crystal	space group	theory	remark	enthalpy of formation [eV/atom]
In2Al5P7	R3m	r2SCAN	-	-0.62
CAl4Cl6O	R3m	r2SCAN+D3(BJ)-ATM	-	-1.08
ZnS2C2O6F6	R-3	r2SCAN+D4	doubtful: it includes the strain energy of another functional's geometry	-1.60
Y2Se3	C2/m	r2SCAN	-	-2.21
Cs2HfF6	P-3m1	r2SCAN-L	-	-3.61
In3N2P	P31m	vdW-DF3-opt1	doubtful: it includes the strain energy of another functional's geometry	0.00
TiPd2Cu	I4/mmm	rev-vdW-DF2	-	-0.53
Be2Si2Bi3Sb	C2	LDA	-	0.25
BeZn3S4	P-43m	PET-OMat-S (machine-learned potential)	-	-0.86
ordered Ga0.2Sc0.4Al0.4N	C2	PET-MAD-S 1.6 (machine-learned potential)	-	-1.49
ordered CdSi1.5Ge0.5O5	P-1	PBEsol	-	-2.20
Al2B	R-3m	BLYP	-	0.03
TaMoCo2	Pmmm	RPA@r2SCAN	-	0.04
TaPd6Sn	P4/mmm	PBEsol	-	-0.53
PdPtGe	F-43m	vdW-DF-cx	doubtful: it includes the strain energy of another functional's geometry	-0.30
CuSnGe2O6	R3	r2SCAN+rVV10	-	-1.46
Ta2Ti3C2N3	P-6m2	r2SCAN	-	-1.03
ScMoSnN	P63mc	optB88-vdW	doubtful: it includes the strain energy of another functional's geometry	-0.78
VZrCN	I41md	SevenNet-l3i5 (machine-learned potential)	-	-0.88
Rb2ZrClI2Br3	Fmm2	PBEsol	-	-1.69
Zr3ScV4Ge4	I4mm	r2SCAN	-	-0.74
Li2BeGeSe4	I-4	r2SCAN+D3(BJ)	doubtful: it includes the strain energy of another functional's geometry	-0.93
Zr5VN6	P-3m1	PET-OMAD-S (machine-learned potential)	not the ground state	-1.80
KAgH2	C2/m	PBEsol	-	-0.09
La2Pt2Zn	Immm	SevenNet-0 (machine-learned potential)	doubtful: it relaxed to a cell whose proportions differ from the given one's by over 8%	-1.00
TiIrRhPt	Pmmm	vdW-DF3-opt2	-	-0.79
BaAgAsSe3	P21/m	LDA	doubtful: it includes the strain energy of another functional's geometry	-0.73
Mg2ScCu3	P4/mmm	MACE-MPA-0 (machine-learned potential)	-	-0.15
Ga4N3As	Pmm2	MS0	-	-0.24
GaAl2Sb3	C222	r2SCAN	-	-0.25
ordered GaAs0.25P0.25Sb0.5	I-4	LDA	-	-0.23
PdZn2	P-3m1	SevenNet-0 (machine-learned potential)	-	-0.31